When SrPt4Ga2Al (space group R-3m) is calculated with r2SCAN meta-GGA, the Ga quadrupolar coupling magnitude is 41.2 MHz, the max. NQR freq. (Ga) is 20.6 MHz, the main component Vzz of the EFG tensor at Al is -0.55 ×10²¹ V/m², the quadrupole asymmetry parameter for aluminum is 0.00, the Al quadrupolar coupling magnitude is 1.95 MHz and the max. NQR freq. (Al) is 0.586 MHz.
We ran r2SCAN meta-GGA on Na2Pd(SO4)2 (space group P-1) and found that its S quadrupolar coupling magnitude is 5.11 MHz and its max. NQR freq. (S) is 2.77 MHz.
When C15H14BrNO2 (space group P-1, triclinic) is calculated with r2SCAN+rVV10, the Br quadrupolar coupling magnitude is 545 MHz and the max. NQR freq. (Br) is 273 MHz.
We ran r2SCAN meta-GGA on ScZrZn6 (space group P-6m2) and found that its Zr quadrupolar coupling magnitude is 22.7 MHz and its max. NQR freq. (Zr) is 6.81 MHz.
We ran r2SCAN meta-GGA on BaGeSi (space group P213, cubic) and found that its Ge quadrupolar coupling magnitude is 52.6 MHz, its max. NQR freq. (Ge) is 8.77 MHz, its main component Vzz of the EFG tensor at Si is -5.22 ×10²¹ V/m² and its quadrupole asymmetry parameter for silicon is 0.00.
We ran r2SCAN meta-GGA on Ca2Ni2Ga (space group C2/c) and found that its Ni quadrupolar coupling magnitude is 13.1 MHz, its max. NQR freq. (Ni) is 6.94 MHz, its main component Vzz of the EFG tensor at Ga is -4.34 ×10²¹ V/m², its quadrupole asymmetry parameter for gallium is 0.41, its Ga quadrupolar coupling magnitude is 17.9 MHz and its max. NQR freq. (Ga) is 9.21 MHz.
When SrIn2Se2S2 (space group Cccm, orthorhombic) is calculated with r2SCAN+rVV10, the S quadrupolar coupling magnitude is 15.5 MHz and the max. NQR freq. (S) is 8.27 MHz.
We ran r2SCAN meta-GGA on Pt2PdGa (space group Fmmm, orthorhombic) and found that its Ga quadrupolar coupling magnitude is 16.5 MHz and its max. NQR freq. (Ga) is 8.53 MHz.
When CoInTeO6 (space group P312, trigonal) is calculated with r2SCAN+U, the O quadrupolar coupling magnitude is 7.68 MHz and the max. NQR freq. (O) is 2.20 MHz.
When K2Cu3CdF12 (space group R-3m, rhombohedral) is calculated with r2SCAN meta-GGA, the Cu quadrupolar coupling magnitude is 50.1 MHz, the max. NQR freq. (Cu) is 25.1 MHz, the main component Vzz of the EFG tensor at Cd is 11.5 ×10²¹ V/m² and the quadrupole asymmetry parameter for cadmium is 0.10.
We ran r2SCAN meta-GGA on BaSrSi (space group Pnma) and found that its Sr quadrupolar coupling magnitude is 23.7 MHz, its max. NQR freq. (Sr) is 3.94 MHz, its main component Vzz of the EFG tensor at Si is -0.60 ×10²¹ V/m² and its quadrupole asymmetry parameter for silicon is 0.93.
We ran r2SCAN meta-GGA on Th2Pt4BeSi3 (space group P-4m2, tetragonal) and found that its Be quadrupolar coupling magnitude is 0.135 MHz and its max. NQR freq. (Be) is 0.067 MHz.
When Sc2Co5InB2 (space group P4/mbm, tetragonal) is calculated with r2SCAN meta-GGA, the In quadrupolar coupling magnitude is 138 MHz, the max. NQR freq. (In) is 22.9 MHz, the main component Vzz of the EFG tensor at B is 0.32 ×10²¹ V/m², the quadrupole asymmetry parameter for boron is 0.61, the B quadrupolar coupling magnitude is 0.313 MHz and the max. NQR freq. (B) is 0.166 MHz.
When CaCuF5 (space group P21/c, monoclinic) is calculated with r2SCAN meta-GGA, the Cu quadrupolar coupling magnitude is 37.3 MHz and the max. NQR freq. (Cu) is 18.6 MHz.
We ran r2SCAN meta-GGA on SrIrPdGaSn (space group P4/nmm) and found that its Pd quadrupolar coupling magnitude is 70.7 MHz, its max. NQR freq. (Pd) is 21.2 MHz, its main component Vzz of the EFG tensor at Ga is 5.06 ×10²¹ V/m², its quadrupole asymmetry parameter for gallium is 0.00, its Ga quadrupolar coupling magnitude is 20.9 MHz and its max. NQR freq. (Ga) is 10.5 MHz.
We ran r2SCAN meta-GGA on Pd9Al2Bi (space group P4/mmm, tetragonal) and found that its Bi quadrupolar coupling magnitude is 128 MHz and its max. NQR freq. (Bi) is 21.3 MHz.
We ran r2SCAN meta-GGA on Li3Sc3HfSe8 (space group R-3m) and found that its Sc quadrupolar coupling magnitude is 1.39 MHz, its max. NQR freq. (Sc) is 0.294 MHz, its main component Vzz of the EFG tensor at Hf is -1.52 ×10²¹ V/m², its quadrupole asymmetry parameter for hafnium is 0.00, its Hf quadrupolar coupling magnitude is 124 MHz and its max. NQR freq. (Hf) is 26.5 MHz.
When PdIn2Sn2 (space group I41/amd) is calculated with r2SCAN meta-GGA, the In quadrupolar coupling magnitude is 263 MHz, the max. NQR freq. (In) is 43.4 MHz, the main component Vzz of the EFG tensor at Sn is 7.37 ×10²¹ V/m² and the quadrupole asymmetry parameter for tin is 0.16.
We ran r2SCAN+rVV10 on Rb3ScCr2Se6 (space group C2/m, monoclinic) and found that its Cr quadrupolar coupling magnitude is 0.567 MHz and its max. NQR freq. (Cr) is 0.291 MHz.
We ran r2SCAN meta-GGA on NbGa2Al (space group I4/mmm) and found that its Ga quadrupolar coupling magnitude is 17.9 MHz, its max. NQR freq. (Ga) is 8.93 MHz, its main component Vzz of the EFG tensor at Al is 4.22 ×10²¹ V/m², its quadrupole asymmetry parameter for aluminum is 0.00, its Al quadrupolar coupling magnitude is 15.0 MHz and its max. NQR freq. (Al) is 4.49 MHz.
When SrRu2Sn2B (space group P4/mmm) is calculated with r2SCAN meta-GGA, the Ru quadrupolar coupling magnitude is 49.0 MHz, the max. NQR freq. (Ru) is 14.0 MHz, the main component Vzz of the EFG tensor at Sn is 5.30 ×10²¹ V/m², the quadrupole asymmetry parameter for tin is 0.00, the main component Vzz of the EFG tensor at B is 1.99 ×10²¹ V/m² and the quadrupole asymmetry parameter for boron is 0.00.
When CuMn2O6 (space group P-31m) is calculated with r2SCAN+U, the Mn quadrupolar coupling magnitude is 5.14 MHz, the max. NQR freq. (Mn) is 1.42 MHz, the main component Vzz of the EFG tensor at O is -7.30 ×10²¹ V/m², the quadrupole asymmetry parameter for oxygen is 0.42, the O quadrupolar coupling magnitude is 4.52 MHz and the max. NQR freq. (O) is 1.31 MHz.
We ran r2SCAN+rVV10 on LiTl2CuS2 (space group Ibam) and found that its S quadrupolar coupling magnitude is 7.21 MHz and its max. NQR freq. (S) is 3.88 MHz.
We ran r2SCAN meta-GGA on Mn(BH4)2 (space group P-4n2, tetragonal) and found that its B quadrupolar coupling magnitude is 0.398 MHz and its max. NQR freq. (B) is 0.199 MHz.